Calculated properties

Q: What does DFT-PBE give for the point defect Pb_Sb in pyrite-type AuSb2 (on 1 of 16 sublattice sites)?
A: The substitution energy is 0.12 eV.

Task: estimate the DFT-r2SCAN result for the point defect As_Ge in 2H-SiGe (on 1 of 18 sublattice sites).
Answer: substitution energy 0.64 eV

Q: What does PET-MAD-S 1.6 (machine-learned potential) give for the point defect Ge_Ga in rhombohedral InGaTe2 (space group R-3m, #166) (on 1 of 7 sublattice sites)?
A: The substitution energy is 0.48 eV.

Task: estimate the r²SCAN+D3(BJ) result for the point defect Al_Ti in 1T-TiS2 (on 1 of 9 sublattice sites).
Answer: substitution energy 2.24 eV

Task: estimate the PET-OMat-S (machine-learned potential) result for Ni substituting for Mn in Mn (space group Fm-3m) (1 in 27).
Answer: substitution energy -0.02 eV

Task: estimate the DFT-r2SCAN result for the point defect Bi_Ti in trigonal TiMoS2Te2 (space group P3m1, #156) (on 1 of 4 sublattice sites) (remark: doubtful: it includes the strain energy of another functional's geometry).
Answer: substitution energy 4.30 eV

Task: estimate the revPBE result for P substituting for Si (next to 3 C) in CSi3 (space group R3m) (1 in 21) (remark: doubtful: it includes the strain energy of another functional's geometry).
Answer: substitution energy 1.07 eV

Task: estimate the DFT-PBEsol result for the point defect Al_Hg in coloradoite (HgTe) (on 1 of 16 sublattice sites) (remark: doubtful).
Answer: substitution energy -0.28 eV

Q: What does SevenNet-0 (machine-learned potential) give for the point defect Ag_Mn in L12 MnPt3 (on 1 of 8 sublattice sites)?
A: The substitution energy is 1.22 eV.

Task: estimate the DFT-PBEsol result for the point defect Hg_Al (site 1 of 2) in trigonal InGaAlP3 (space group P3m1, #156) (on 1 of 6 sublattice sites).
Answer: substitution energy 2.02 eV

Task: estimate the DFT-PBE result for Pb substituting for Sb (site 2 of 2) in a sheet of GeSb2SeTe3 (under +1% of biaxial strain in its plane, 1 in 8) (remark: doubtful: it includes the strain energy of another functional's geometry).
Answer: substitution energy -0.13 eV

Task: estimate the DFT-PBE result for the point defect P_C (site 5 of 6) in trigonal NbSiC2 (space group P3m1, #156) (on 1 of 18 sublattice sites) (remark: doubtful: it includes the strain energy of another functional's geometry).
Answer: substitution energy -0.03 eV

Task: estimate the rev-vdW-DF2 result for the point defect W_Nb in hexagonal NbMoB4 (space group P6/mmm, #191) (on 1 of 4 sublattice sites) (remark: doubtful: it includes the strain energy of another functional's geometry).
Answer: substitution energy 1.89 eV

Q: What does PET-OMat-S (machine-learned potential) give for the point defect Cl_C in rhombohedral HfZrC2 (space group R-3m, #166) (on 1 of 32 sublattice sites)?
A: The substitution energy is -0.28 eV.

Task: estimate the DFT-r2SCAN result for the point defect Co_Ni (next to 9 Ni and 3 Pd) in monoclinic PdNi5 (space group C2/m, #12) (on 1 of 30 sublattice sites) (remark: doubtful: it includes the strain energy of another functional's geometry).
Answer: substitution energy -0.02 eV

Task: estimate the DFT-r2SCAN result for Al substituting for Zn (site 1 of 2) in ZnCdSe2 (space group P3m1) (1 in 8) (remark: doubtful).
Answer: substitution energy 0.88 eV

Task: estimate the PET-MAD-S 1.6 (machine-learned potential) result for the point defect Pb_In (site 2 of 2) in trigonal In2GaAlSb4 (space group P3m1, #156) (on 1 of 8 sublattice sites).
Answer: substitution energy 0.85 eV

Q: What does PBE+D3(BJ) give for Zn substituting for Ga (site 1 of 3) in InGa3Te4 (space group P3m1) (1 in 12)?
A: The substitution energy is 0.26 eV.

Q: What does DFT-PBE give for the point defect C_N in willemite-II Si3N4 (on 1 of 16 sublattice sites) (remark: doubtful: it includes the strain energy of another functional's geometry)?
A: The substitution energy is 2.86 eV.

Q: What does PET-OMat-S+D3(BJ) (machine-learned potential) give for S substituting for N (5-fold site) in Mg3VN3 (space group Cmcm) (1 in 12)?
A: The substitution energy is 1.00 eV.

Task: estimate the PET-OMAD-S (machine-learned potential) result for the point defect Pb_Sb in hexagonal La5Sb3 (space group P6_3/mcm, #193) (on 1 of 12 sublattice sites).
Answer: substitution energy 1.11 eV

Task: estimate the DFT-PBEsol result for the point defect Li_Zn in trigonal CdZnTe2 (space group P3m1, #156) (on 1 of 9 sublattice sites) (remark: doubtful: it includes the strain energy of another functional's geometry).
Answer: substitution energy -0.37 eV

Q: What does SevenNet-0 (machine-learned potential) give for the point defect Rb_Cs in vacancy-ordered double perovskite Cs2SnCl6 (on 1 of 8 sublattice sites)?
A: The substitution energy is 0.19 eV.

Q: What does DFT-PBE give for the point defect Al_Si (next to 5 Si and 5 W) in orthorhombic W3MoSi8 (space group Pmmm, #47) (on 1 of 16 sublattice sites)?
A: The substitution energy is 0.12 eV.

Q: What does SevenNet-l3i5 (machine-learned potential) give for the point defect Ni_Co (site 4 of 4) in rhombohedral Co8GeSi7 (space group R3, #146) (on 1 of 16 sublattice sites)?
A: The substitution energy is 0.28 eV.

Q: What does DFT-PBE give for the point defect N_O in scheelite-type HfGeO4 (on 1 of 16 sublattice sites) (remark: doubtful: it includes the strain energy of another functional's geometry)?
A: The substitution energy is 4.36 eV.

Task: estimate the DFT-r2SCAN result for the point defect Sb_Si in orthorhombic HfSiC2 (space group Cmc2_1, #36) (+1.5% biaxial strain in the (10-10) plane (indexed on the ordered cell), 1 in 8) (remark: doubtful: it includes the strain energy of another functional's geometry).
Answer: substitution energy 2.48 eV

Task: estimate the optB88-vdW result for Sb substituting for Te in Hf2SSe2Te (space group P3m1) (1 in 4).
Answer: substitution energy 1.30 eV

Q: What does DFT-PBEsol give for the point defect As_Bi (site 2 of 2) in rhombohedral ZnBi2SnO6 (space group R3, #146) (on 1 of 8 sublattice sites)?
A: The substitution energy is 0.60 eV.

Q: What does SevenNet-l3i5 (machine-learned potential) give for the point defect Sn_Sb (next to 2 Al and 2 Ga) in orthorhombic Ga3AlSb4 (space group Pmm2, #25) (on 1 of 16 sublattice sites)?
A: The substitution energy is 0.38 eV.

Task: estimate the PET-OMat-S (machine-learned potential) result for the point defect Pb_Sb (4-fold site) in rhombohedral Ni2AuAlSb2 (space group R3m, #160) (on 1 of 8 sublattice sites).
Answer: substitution energy 0.77 eV

Task: estimate the SCAN result for the point defect Fe_Cr in bcc Cr (on 1 of 32 sublattice sites) (remark: doubtful: it includes the strain energy of another functional's geometry).
Answer: substitution energy 0.47 eV